Q: What does r²SCAN give for diffusion of the pair of substitutional Sb and a vacancy on Si sites along the (131) twin boundary in C54 TiSi2 (with a the shortest axis and c the longest) (remark: not checked against measurements)?
A: The migration barrier (along [10-1]) is 1.80 eV, the migration barrier (in the plane, perpendicular to [10-1]) is 2.11 eV, the migration barrier in the easiest direction minus the bulk's is 0.91 eV and the migration barrier in the easiest direction minus the bulk's, plus the segregation energy is -0.45 eV.

Q: What does HSE06 + one-dimensional multiphonon theory give for a Co dopant on a Ti site in rutile TiO<sub>2</sub> (net magnetization 3 μB (q = +2), 2 μB (q = +1)) (remark: the same atoms are lower as another defect; one charge is never the lowest (negative U); the carrier changes its orbital on the way; depends on the cell's size; the host also self-traps holes; from an extrapolated curve; such values missed their lab check badly, and real capture can be far faster)?
A: The direct multiphonon capture cross-section at 300 K (hole capture at charge +1) is 1.7e-15 cm², the direct multiphonon capture cross-section at 150 K (hole capture at charge +1) is 7.5e-16 cm², the direct multiphonon capture cross-section at 450 K (hole capture at charge +1) is 2.4e-15 cm², the direct multiphonon capture coefficient at 300 K (hole capture at charge +1) is 1.2e-08 cm³/s and the activation energy of the capture cross-section near 300 K (hole capture at charge +1) is 0.03 eV.

Q: What does harmonic transition-state theory on RPBE//rev-vdW-DF2 give for the elementary step SiH<sub>2</sub>Cl<sub>2</sub>* → SiHCl<sub>2</sub>* + H* on the Si-precovered (7.6 per nm²) Si-terminated IrSi(011) surface, axes b < a < c (A = 1.57 nm²) (remark: a pose with a barely broken bond is lower; an adsorbed state may be short-lived)?
A: The log10 of the backward rate constant in s⁻¹ (300 °C, per site at unit coverages) is 2.4.

Task: estimate the ωB97M-V//ωB97X-D3(BJ) result for the gas-phase abstraction pathway from NiCl<sub>2</sub> + GeH<sub>3</sub> to NiCl + GeH<sub>3</sub>Cl (remark: this method missed its lab check on activation energies).
Answer: transition-state enthalpy at 298 K (relative to the separated reactants, doublet path, step 1 of 2) -148.4 kJ/mol

Q: What does DD-r²SCAN give for a Nb dopant on a Hf site neighboring a Sr dopant on a Hf site in monoclinic HfO<sub>2</sub> (lowest-energy configuration for each charge state) (remark: not checked against measurements)?
A: The transition level above valence band (-1/-2) is 4.66 eV, the pressure coefficient of the transition level's height above the valence band (-1/-2) is 20 meV/GPa and the pressure coefficient of the transition level's depth below the conduction band (-1/-2) is -12 meV/GPa.

Q: What does r²SCAN give for an Zr atom inserted into amorphous TaC (atom relaxed after insertion at the largest voids, unweighted mean over sites) (remark: this method missed its lab check; a learned potential made the glass; the glass settled further at some sites; single hops understate the barrier to diffusion)?
A: The barrier of the easiest single hop is 2.67 eV.

Q: What does HSE06 (relaxed in HSE06) give for Cl-doped amorphous Ga-Zn-O (one Cl_O, Ga:Zn = 5:1) (for E<sub>F</sub> at the conduction band minimum and ½Cl<sub>2</sub> and ½O<sub>2</sub> reservoirs, at the oxygen site formerly bound to gallium at 1.81 and 1.92 Å and zinc at 2.02 Å) (remark: a learned potential made the glass; not checked against measurements; one site in one model; the ion has left its site, so it's more like an interstitial near a neutral vacancy; includes a lasting rearrangement of the glass)?
A: The formation energy (charge -1) is 3.13 eV.

Task: estimate the harmonic transition-state theory on r²SCAN+rVV10//rev-vdW-DF2 result for the reaction Rh(CH2CHCHCH2)(Cp)* → Rh(cyclo[CCHCHCHCH])(CH2CHCHCH2)* + H* on Rh(111) precovered with 5.7 NH per nm² (A = 1.57 nm²) (remark: the same calculation in rev-vdW-DF2 missed its lab check on clean surfaces' barriers; an adsorbate's ring lies on the surface, and has nearly left its metal; an adsorbed state may be short-lived; the slab's lower magnetic state isn't used; may be too fast, as any rise to the separated fragments isn't counted).
Answer: log10 of the forward rate constant in s⁻¹ (200 °C) 10.0, log10 of the forward rate constant in s⁻¹ (300 °C) 10.5 and log10 of the forward rate constant in s⁻¹ (400 °C) 10.9

Q: What does r²SCAN molecular dynamics give for one impact of a neutral 50 eV Ar atom on Si0.5Ge0.5(100)-(2×1), with one Cl on each dimer atom (incident at 55° from the normal, on a line that passes 1.64 Å from Cl 2.0 Å above the top and 1.44 Å from Cl 1.9 Å above the top, slab at 0 K, depths below the host's highest atom, negative above it) (remark: one trajectory, not a mean)?
A: The depth of the projectile (at 0.8 fs) is -5.21 Å, the depth of the projectile (at 5 fs) is -4.84 Å, the depth of the projectile (at 9.2 fs) is -4.46 Å, the depth of the projectile (at 13.4 fs) is -4.10 Å, the depth of the projectile (at 17.8 fs) is -3.75 Å and the depth of the projectile (at 22.3 fs) is -3.46 Å.

Task: estimate the r²SCAN+rVV10//rev-vdW-DF2 result for the elementary step Ir(hfac)(CO)<sub>2</sub>* → Ir(hfac)(CO)* + CO* on Si-precovered Ir(211) (2.2 Si/nm²) (1.82 nm² cell, hfac: hexafluoroacetylacetonate) (remark: the same calculation in rev-vdW-DF2 missed its lab check on clean surfaces' barriers; the top lies below the separated reactants or products).
Answer: activation barrier from the adsorbed reactant -0.07 eV and energy of the transition state relative to the gas-phase reactant -4.24 eV

Task: estimate the BEEF-vdW on rescaled rev-vdW-DF2 geometries result for F at a subsurface interstitial site of Al-terminated NiAl(100) (1.5 F atoms/nm², lowest-energy site within 2.15 Å below the surface) (remark: the same calculation in rev-vdW-DF2 missed its lab check on pure metals).
Answer: energy relative to F on the surface 4.12 eV

Task: estimate the PBE0-D3(BJ)/SMD//B3LYP-D4 result for the breaking of the Al-As bond in a cluster model of AlAs, AlCl2(H2O)-AsH2, on reaction with H3PO4 in the aqueous phase (3 added explicit waters, c(etchant) = 1 mol/L, via initial addition of the new group to the metal) (remark: this method missed its lab check; includes the metal's uptake of water; the metal may hold too few waters).
Answer: Gibbs energy of the reactant complex relative to the separated reactants (25 °C) -13.7 kJ/mol, Gibbs energy of the first transition state relative to the separated reactants (H transfer, 25 °C) 11.5 kJ/mol, Gibbs energy of the first intermediate relative to the separated reactants (with the bond whole and no new group other than water on the metal, 25 °C) -60.8 kJ/mol, Gibbs energy of the second transition state relative to the separated reactants (Al-O forms, 25 °C) -11.1 kJ/mol, Gibbs energy of the second intermediate relative to the separated reactants (with the bond whole and a new group other than water on the metal, 25 °C) -78.8 kJ/mol and Gibbs energy of the third transition state relative to the separated reactants (Al-As breaks, 25 °C) -73.6 kJ/mol

Task: estimate the HISS result for a Ga dangling bond (backed by three N) with added F near the interface of HfO2 on GaN(0001) (0.7 Å into the GaN from interface 1, the Ga face, (0001), of GaN against HfO2) (remark: one site in one model; the site was built around H, so may be tight; a lower structure may be missing; the passivant also bonds to other atoms; not checked against measurements).
Answer: binding energy (positive if bound) relative to a free F atom (charge 0 before and after) 5.97 eV, binding energy (positive if bound) relative to a free F atom (Fermi level at the VBM of GaN) 2.62 eV, binding energy (positive if bound) relative to a free F atom (Fermi level at mid-gap of GaN) 4.65 eV and binding energy (positive if bound) relative to a free F atom (Fermi level at the CBM of GaN) 5.76 eV

Q: What does optB88-vdW on rev-vdW-DF2 geometries give for an ordered monolayer of the amine C4H11N (R-NH2 → RNH2*, R = butyl) on bare Ru(10-10) (4.36 molecules per nm², 1 per cell) (remark: this kind of calculation missed its lab check; such changes were mostly too negative; noisy by about 0.05 eV)?
A: The change in work function on coating is -2.75 eV.

Task: estimate the PBE0-D3(BJ)//ωB97X-D3(BJ) result for the gas-phase dissociative ionization e⁻ + ZnMe(SMe) → ZnMe + SMe⁺ (rearranged) + 2 e⁻ (remark: not checked against measurements).
Answer: thermochemical threshold energy at 0 K 11.31 eV

Q: What does rev-vdW-DF2//r²SCAN+rVV10 give for the reaction HCl(g) → HCl(surface, split or whole) on originally adsorbate-free Si(100) with buckled dimer rows in p(2×2) order, with 6.8 HCl nm⁻² added by adsorption (cell area 1.18 nm²) (remark: r2SCAN+rVV10 missed its lab check on metals; a rebuilt layer, which a real surface needn't reach)?
A: The mean reaction energy (from 5.1 per nm² up to this coverage) is -0.83 eV.

Task: estimate the LAK on r²SCAN geometries result for an In atom (neighbours O at 2.09, 2.12, 2.14, 2.16 and 2.37 Å; nearest metal Ga at 3.08 Å; 4.77 Å from the defect) at an O vacancy with one H 4.7 Å away (charge 0; as H on metal; the missing O was bonded to 1 In and 2 Zn; the metals nearest to the vacant site are In at 1.6 Å, Zn at 2.2 Å, Zn at 2.4 Å, Zn at 3.1 Å and Ga at 3.4 Å) in a-In–Ga–Zn–O with cation ratio In:Ga:Zn = 1:1:2 (remark: a learned potential made the glass; it may ionize in a larger cell; this form is never the stable one in HSE06).
Answer: net s spin on the atom (in its PAW sphere) 0.009 electrons, net p spin on the atom (in its PAW sphere) 0.004 electrons and net d spin on the atom (in its PAW sphere) 0.001 electrons

Q: What does r²SCAN+rVV10 give for one triplet O2 molecule in vitreous ZrO<sub>2</sub> (at one cell's bottleneck, in a ring of 4 Zr and 4 O atoms, centred 1.69 Å from the nearest atom of the undisturbed glass, closest contact O to O 2.18 Å, at the transition state) (remark: a learned potential made the glass; bonds of the glass change; the search can miss sites where the gas takes an electron or reacts; for the intact gas, which may also react with the glass; the gas is partly an ion, which semilocal DFT favours; some of the gas's spin passes to the glass; a lower path may be missing)?
A: The harmonic wavenumber of the guest with the glass held still (highest mode) is 1030 cm-1, the harmonic wavenumber of the guest with the glass held still (2nd highest mode) is 490 cm-1, the harmonic wavenumber of the guest with the glass held still (3rd highest mode) is 410 cm-1, the harmonic wavenumber of the guest with the glass held still (4th highest mode) is 370 cm-1 and the harmonic wavenumber of the guest with the glass held still (5th highest mode) is 230 cm-1.

Task: estimate the r²SCAN result for an O vacancy near the interface of GeO2 on Ge(111) (3.0 Å into the amorphous GeO2 from interface 1, at a site bonded to 2 Ge) (remark: one site in one model; one charge is only metastable; the same calculation in HSE06 missed its lab check).
Answer: transition level above valence band of Ge (+1/0) -1.93 eV

Q: What does r²SCAN+rVV10 give for the etch step (*Ge)3GeBr + HCl(g) → (*Ge)2GeBrCl + *GeH (HCl breaking the Ge-Ge back bond) on Ge(111) with one Br on each top Ge atom (cell area 1.25 nm²) (remark: not checked against measurements)?
A: The adsorption energy before reaction (negative if bound) is -0.19 eV and the reaction energy (from the separated reactants to the product) is 1.77 eV.

Q: What does RPBE//rev-vdW-DF2 give for cyclo[C(CH<sub>2</sub>CH<sub>3</sub>)(SiH)CHCHCHCH]* → EtCp* + SiH* on Co/Si-terminated CoSi<sub>2</sub>(110)?
A: The activation barrier from the adsorbed reactant is 0.63 eV.

Q: What does r²SCAN give for a Ni dopant on an Y site in C-type Y<sub>2</sub>O<sub>3</sub> (Y sublattice position coordinated by 6 O atoms, mean separation 2.28 Å, total spin magnetization 2 μB (charge state -1), 1 μB (charge state -2), metastable state of the -1 defect)?
A: The mass-weighted displacement ΔQ between the charge states (-1/-2) is 8.14 amu^½ Å and the largest displacement of an atom between the charge states (-1/-2) is 0.99 Å.

Task: estimate the HSE06 ΔSCF on r²SCAN+rVV10 geometries result for an N atom (in a molecule with no bond to the surface; bonded to 2 C and Sn; one of 3 alike) of intact adsorbed Sn(NMe2)4 on α-cristobalite SiO<sub>2</sub> (101) with a trimethylsiloxy grafting density of 2.4 nm⁻² and a surface OH density of 2.4 nm⁻² (coverage 0.61 × 10¹⁴ cm⁻²) (remark: its lab check passed, but had no case like this; one of several forms of this termination; at best metastable, as a reacted form is lower).
Answer: core-level N 1s binding energy (from the vacuum level of the adsorbate-free surface, calibrated to one measured line) 402.91 eV

Task: estimate the transition-state theory on PBEsol with r²SCAN+rVV10's prefactor result for a single Pt adatom on Cu(111) under 1.5% of biaxial compression (remark: not checked against measurements; only a scale, as the barrier is under 3 kT).
Answer: rate per path of hopping in the easiest direction (25 °C) 3.6e+11 s⁻¹, rate per path of hopping in the easiest direction (100 °C) 5.1e+11 s⁻¹, rate per path of hopping in the easiest direction (250 °C) 7.3e+11 s⁻¹ and rate per path of hopping in the easiest direction (400 °C) 9e+11 s⁻¹